Computed values

r2SCAN+rVV10 run on S (R-3, #148), (21-31) slab finished: specific surface energy = 0.18 J/m^2
r²SCAN run on SnIn8O8 (Fm-3m, #225), (110) slab finished: specific surface energy = 0.48 J/m^2
r²SCAN run on YGeAsO6 (P312, #149), (2-1-12) slab finished: specific surface energy = 1.25 J/m^2
r²SCAN run on Si4ON4 (Pmc21, #26), (100) slab finished: specific surface energy = 2.32 J/m^2
r²SCAN run on LiRh3Ge6 (P-3m1), (10-11) surface finished: specific surface energy = 0.72 J/m^2
r²SCAN run on CrInO3 (R-3, #148), (0001) slab finished: specific surface energy = 1.28 J/m^2
r²SCAN run on BeMgBN (P-3m1, #164), (01-13) slab finished: specific surface energy = 1.52 J/m^2
r²SCAN run on Al2BiYO6 (R3, #146), (10-11) slab finished: specific surface energy = 1.38 J/m^2
r2SCAN+rVV10 run on SnTiCl6 (R3, #146), (10-11) slab finished: specific surface energy = 0.19 J/m^2
r2SCAN+rVV10 run on ZnCd2Te3 (P42/mmc, #131), (211) slab finished: specific surface energy = 0.21 J/m^2
r²SCAN run on In3Au2 (P-3m1, #164), (0001) slab finished: specific surface energy = 0.40 J/m^2
r²SCAN run on kesterite ZnCu2GeS4 (I-4, #82), (112) slab (remark: may be polar) finished: specific surface energy = 0.61 J/m^2
r²SCAN run on BiSnCs (Pnma, #62), (001) slab finished: specific surface energy = 0.14 J/m^2
r2SCAN+rVV10 run on In2ZnAs2I2 (Pmn21, #31), (010) slab finished: specific surface energy = 0.11 J/m^2
r²SCAN run on ZnRuS4 (P21/c), (10-1) surface finished: specific surface energy = 0.92 J/m^2
r2SCAN+U+rVV10 run on WOF4 (I4/m, #87), (301) slab finished: specific surface energy = 0.09 J/m^2
r²SCAN run on SnSc3B (Pm-3m, #221), (110) slab finished: specific surface energy = 1.64 J/m^2
r2SCAN+rVV10 run on Hg3SeS2 (Pnma), (011) surface finished: specific surface energy = 0.25 J/m^2
r²SCAN run on TlBe2Pt2 (I4/mmm, #139), (001) slab (remark: perhaps lowered by a distortion) finished: specific surface energy = 0.36 J/m^2
PBEsol run on Ca5Sm2Rh (C2/m), (201) surface finished: specific surface energy = 0.56 J/m^2
r2SCAN+rVV10 run on LaPb4KSe6 (I41/amd, #141), (100) slab finished: specific surface energy = 0.34 J/m^2
r2SCAN+rVV10 run on GaInTlI3 (P21/m, #11), (10-3) slab finished: specific surface energy = 0.26 J/m^2
r²SCAN run on HfSiO4 (I41/amd, #141), (310) slab finished: specific surface energy = 1.40 J/m^2
r²SCAN run on wurtzite-derived WZn3N4, (120) slab finished: specific surface energy = 1.07 J/m^2
r²SCAN run on Ir3Co2Fe3 (R-3m, #166), (10-11) slab finished: specific surface energy = 2.37 J/m^2
r2SCAN+rVV10 run on ZnMg3O4 (Pm-3m, #221), (100) slab finished: specific surface energy = 1.21 J/m^2
r²SCAN run on CuAu2NbTeSe3 (Cm), (201) surface (remark: may be polar) finished: specific surface energy = 0.48 J/m^2
r²SCAN run on Ti2Al2BiAgY2O12 (P1, #1), (2-11) slab finished: specific surface energy = 1.30 J/m^2
r²SCAN run on Co7Ge (Fm-3m, #225), (111) slab finished: specific surface energy = 2.02 J/m^2
r²SCAN run on PbMg2N (P63/mmc, #194), (0001) slab finished: specific surface energy = 0.67 J/m^2
r²SCAN run on VS (P63/mmc, #194), (11-20) slab finished: specific surface energy = 1.31 J/m^2
r²SCAN run on MnSiN2 (Pna21), (210) surface finished: specific surface energy = 2.03 J/m^2